Computed values

Crystal; Symmetry; Method; Remark; Mixing energy relative to Hg₂Mg₂S₃Te and Sn₂Mg₂S₃Te in the P4mm structure [meV/atom]
SnHgMg2S3Te; Imm2; LDA; doubtful: it includes the strain energy of another functional's geometry; 2.400